Simulation summary

mBEEF gives monoclinic TiSn2Te2Se4 in C2/m a density of electronic states g(E) within roughly 0.4 eV on either side of the Fermi level of 0.515 states/eV per atom.

HSE06 predicts that Hf substituting for Ti in TiRu2NiAl2 in P4mm (1 in 4) has a density of electronic states g(E) within roughly 0.4 eV on either side of the Fermi level of 0.261 states/eV per atom.

HSE06 predicts that a neutral Ge vacancy (site 2 of 3) in tetragonal Ni3CuY2Ge4 in P-4m2 (30-atom supercell) has a density of electronic states g(E) within roughly 0.4 eV on either side of the Fermi level of 0.370 states/eV per atom.

HSE06 gives a neutral Pt vacancy in tetragonal Ga3PtBa in I4mm (25-atom supercell) a density of electronic states g(E) within roughly 0.4 eV on either side of the Fermi level of 0.390 states/eV per atom.

HSE06 gives Ni replacing Cu in monoclinic CuCo2MnN in P2/m (1 of 6 replaced) a density of electronic states g(E) within roughly 0.4 eV on either side of the Fermi level of 0.164 states/eV per atom, a spin polarisation near the Fermi level of -48.77 %, a M_tot per cell of 44.43 μ_B and a maximum spin magnetic moment on a single atom of 3.582 μ_B.

r2SCAN-L predicts that TaNiGe in P-62m has a density of electronic states g(E) within roughly 0.4 eV on either side of the Fermi level of 0.676 states/eV per atom.

PBEsol predicts that Zn replacing Pt in tetragonal PtRh4Mg5 in P4/mmm (1 of 4 replaced) has a density of electronic states g(E) within roughly 0.4 eV on either side of the Fermi level of 0.583 states/eV per atom.

HISS gives Pb replacing In in tetragonal Ga3InIr4La2 in P-4m2 (1 of 4 replaced) a density of electronic states g(E) within roughly 0.4 eV on either side of the Fermi level of 0.339 states/eV per atom.

PBEsol gives a neutral C interstitial in ScTi2InC in P4/mmm (30-atom cell) a density of electronic states g(E) within roughly 0.4 eV on either side of the Fermi level of 0.584 states/eV per atom.

r2SCAN+rVV10 predicts that Sr4GaSi3 in Pmm2 (remark: doubtful: the average over energy may be far from the value at the Fermi level itself, and can even change the other way) has a density of electronic states g(E) within roughly 0.4 eV on either side of the Fermi level of 0.332 states/eV per atom.

mBEEF predicts that Zr3TiMo4Ge4 in Pm has a density of electronic states g(E) within roughly 0.4 eV on either side of the Fermi level of 0.470 states/eV per atom.

HSE06 gives a neutral Ta-on-Mo antisite defect (next to 8 Mo) in tetragonal Mo3Ta in P4/mmm (32-atom supercell) a density of electronic states g(E) within roughly 0.4 eV on either side of the Fermi level of 0.408 states/eV per atom.

r²SCAN predicts that orthorhombic thallium nickelate in Pnma has a density of electronic states g(E) within roughly 0.4 eV on either side of the Fermi level of 0.147 states/eV per atom, a spin polarisation near the Fermi level of 94.50 % and a maximum spin magnetic moment on a single atom of 0.990 μ_B.

HSE06 predicts that Nb replacing Pd in CdI2-type palladium ditelluride (1 of 9 replaced) has a density of electronic states g(E) within roughly 0.4 eV on either side of the Fermi level of 0.385 states/eV per atom.

HISS predicts that AlNbCN in P3m1 has a density of electronic states g(E) within roughly 0.4 eV on either side of the Fermi level of 0.129 states/eV per atom.

PBEsol gives monoclinic Bi4In2Ba3 in C2/m a density of electronic states g(E) within roughly 0.4 eV on either side of the Fermi level of 0.314 states/eV per atom.

LDA gives trigonal TaSc2Ba3O9 in P-3m1 a density of electronic states g(E) within roughly 0.4 eV on either side of the Fermi level of 0.563 states/eV per atom.

r2SCAN+rVV10 predicts that a neutral Ni-on-Se antisite defect (next to 4 Co) in tetragonal NiCo5Se8 in I-4m2 (28-atom supercell) (remark: doubtful) has a density of electronic states g(E) within roughly 0.4 eV on either side of the Fermi level of 0.572 states/eV per atom, a spin polarisation near the Fermi level of 5.90 % and a maximum spin magnetic moment on a single atom of 1.973 μ_B.

r²SCAN gives a neutral He interstitial in triclinic ZrSc4O in P-1 (36-atom supercell) a density of electronic states g(E) within roughly 0.4 eV on either side of the Fermi level of 1.017 states/eV per atom.

HSE06 predicts that Mg replacing Pt in L1₂-ordered AgPt3 (1 of 24 replaced) has a density of electronic states g(E) within roughly 0.4 eV on either side of the Fermi level of 0.566 states/eV per atom.

r2SCAN-L gives N replacing O in tetragonal MoLuRa2O6 in I4/mmm (1 of 18 replaced) a density of electronic states g(E) within roughly 0.4 eV on either side of the Fermi level of 0.355 states/eV per atom.

r²SCAN gives Ru replacing Si in epsilon-FeSi-type nickel monosilicide (1 of 16 replaced) a density of electronic states g(E) within roughly 0.4 eV on either side of the Fermi level of 0.345 states/eV per atom.

OFR2 gives W replacing Pd in FeSi-type AlPd (1 of 16 replaced) a density of electronic states g(E) within roughly 0.4 eV on either side of the Fermi level of 0.341 states/eV per atom.

PBEsol predicts that Ga replacing Au (site 2 of 3) in orthorhombic ZnCu6Au5 in Immm (1 of 15 replaced) has a density of electronic states g(E) within roughly 0.4 eV on either side of the Fermi level of 0.297 states/eV per atom.